First-principles data

When isolated iodine adatom on an unsupported 2H-WSe2 monolayer is calculated with r2SCAN+rVV10 + SOC (remark: such values missed their lab check), the transition level ε(0/+) measured from the VBM is -0.61 eV, the transition level ε(0/+) measured down from the CBM is 2.03 eV, the (+1/0) charge transition level relative to the vacuum level is -5.70 eV, the transition level ε(-/0) measured from the VBM is 0.68 eV, the transition level ε(-/0) measured down from the CBM is 0.73 eV and the (0/-1) charge transition level relative to the vacuum level is -4.41 eV.
We ran HSE06 on r2SCAN geometries on a Ga atom (bonded to 4 O; to 5 O without the defect; 2.21 Å from the defect) at an O vacancy (charge +2; the missing O was bonded to 1 In, 1 Ga and 2 Zn; nearest metals Ga at 2.2 Å, In at 2.4 Å, Zn at 2.7 Å, Zn at 2.9 Å and Ga at 3.3 Å) in amorphous InGaZnO4 (cooled at 270 K/ps) (remark: such values missed their lab check; a learned potential made the glass) and found that its C_Q(⁷¹Ga) is 17.6 MHz.
We ran r2SCAN ΔSCF on r2SCAN+rVV10 geometries on a surface Si atom (bonded to 4 Ni and Si, and to O of the adsorbate; level with the adsorbate-free surface's top heavy atom) beside intact adsorbed EtCOOH on bare NiSi(010), in the setting Pnma, whose b is the shortest axis (coverage 0.89 per nm²) (remark: its lab check passed, but had no case like this; the thin slab distorts; the surface is metastable, as it has a lower form; at best metastable, as a reacted form is lower; a bond of the surface opens) and found that its binding energy of the Si 2p3/2 photoemission line (zero at the Fermi level, calibrated using one measured line) is 99.71 eV, its binding energy offset of the silicon 2p3/2 photoemission peak from the substrate's own peak is 0.15 eV, its Si 2p3/2 CLS in the initial-state approximation, relative to the substrate peak is 0.01 eV and its screening component of the substrate-referenced silicon 2p3/2 binding-energy shift is 0.14 eV.
When the reaction O-[C3H9Si]* + MoO2Cl2 → O-MoOCl2(O[C3H9Si])* at a full inhibitor layer of (dimethylamino)trimethylsilane (bound by SiMe3(NMe2) + H* → SiC3H9* + C2H7N; 2.7 per nm²), less one molecule per cell, on amorphous WO3 with 4.1 OH/nm² (model of the native oxide on W) (1.46 nm² cell, gas at 10 Pa) is calculated with transition-state theory on ωB97M-V//r2SCAN+rVV10 (remark: not checked against measurements; one patch of a glass that a learned potential made; the product can fall back, so it assumes a further step that takes 1 s; with estimated vibrations), the log10 of the site-normalized net reaction rate in s⁻¹ at 250 °C, with competing channels neglected is -11.3, the log10 of the site-normalized net reaction rate in s⁻¹ at 400 °C, with competing channels neglected is -10.4 and the log10 of the site-normalized net reaction rate in s⁻¹ at 550 °C, with competing channels neglected is -11.2.
We ran r2SCAN+rVV10 on (1,3-cyclohexadiene)(methylcyclopentadienyl)iridium adsorbed on hydroxylated α-Al2O3(0001), with 15.3 bridging OH per nm² (coverage 0.73 per nm², intact) and found that its closest nonbonded contact between adsorbate Ir and surface H is 2.96 Å and its maximum change in Ir–C bond length upon adsorption is 0.013 Å.
When near-interfacial V_O defect with one F atom added, a-SiO2 on a-InGaZnO4, model #2 (3.4 Å into the amorphous InGaZnO4 from interface 2) is calculated with HISS (remark: one site in one model; includes a wider rearrangement of the stack; a lower structure may be missing; not checked against measurements), the E_bind of F (isolated-atom reference, positive = stable against loss of the atom), E_F at the amorphous InGaZnO4 VBM is 2.97 eV and the energy required to remove the F atom to a free atom, with the Fermi level at midgap of amorphous InGaZnO4 is 4.74 eV.
When an Sn atom adsorbed on divacancy-defective free-standing graphene is calculated with rev-vdW-DF2 on r2SCAN+rVV10 geometries (remark: the same calculation in r2SCAN+rVV10 missed its lab check), the binding strength at the deepest site, measured from the isolated atom (positive if bound) is 3.32 eV and the ΔE at the most stable site, relative to an adatom on the defect-free sheet is -2.85 eV.
We ran r2SCAN+rVV10 on the reaction SiH3(NSi2H6) → Si3NH7* + H* + H* (in which further bonds part too) on W (110), bare (1.13 nm² cell) (remark: not checked against measurements; other bonds change too; the path is probably at a poor site) and found that its adsorbed-product state energy with respect to the isolated reactants is -5.54 eV.
When CH3CHC(ads) → CH2CHC(ads) + H(ads) on TiN(100) with mixed N/Ti termination is calculated with harmonic transition-state theory on r2SCAN+rVV10//rev-vdW-DF2 (remark: the same calculation in rev-vdW-DF2 missed its lab check on barriers), the log10 of the rate constant of the forward reaction in s⁻¹ at 200 °C is 1.1, the log10 of the rate constant of the forward reaction in s⁻¹ at 300 °C is 3.0, the log10 of the rate constant of the forward reaction in s⁻¹ at 400 °C is 4.3 and the log10(k_rev/s⁻¹) at 300 °C, per site at unit coverages is 8.2.
We ran r2SCAN on HSE06 geometries on an interstitial Ni atom in gallium(III) nitride (charge +2, spin 1, about C3v symmetry, nucleus: N with 4 Ga at 1.99 to 2.01 Å and 1 Ni at 2.32 Å, 2.32 Å from the atom with the most spin, mean of 3 alike) (remark: in a test radical the isotropic part was over 25% off the all-electron value) and found that its isotropic part of the nitrogen-14 hyperfine tensor is 10.2 MHz and its dipolar hyperfine coupling T of ¹⁴N (A∥ = A_iso + 2T) is 2.33 MHz.
When tetragonal (P42/nmc) HfO2 co-doped with La on 3.12% and Sc on 3.12% of the cation sites, with compensating vacancies on 1.56% of the O sites (stress-free, one quasi-random Hf30LaScO63 cell) is calculated with LDA (remark: not checked against measurements; the tetragonal cell is distorted, and is tetragonal only on average), the orientationally averaged ε_∞ is 5.16.
We ran PBE0-D3(BJ)/SMD//B3LYP-D4 on the aqueous cleavage of the Si-O bond of Si(OSiH3)3-OH (a cluster model of SiO2) by HO2⁻ (keeping its O-O bond) (3 further explicit waters, etchant at 1 mol/L, associative path) (remark: this method missed its lab check; the change with temperature is unreliable) and found that its base-10 logarithm of the per-bond Eyring rate in s⁻¹ at 80 °C and an etchant concentration of 1 mol L⁻¹ is 0.9.